DFT results

G0W0 from r2SCAN run on barium tetraborate (BaB4O7) (C2) finished: calculated excess of the least direct gap over the band gap by G0W0, before the exciton = 0.19 eV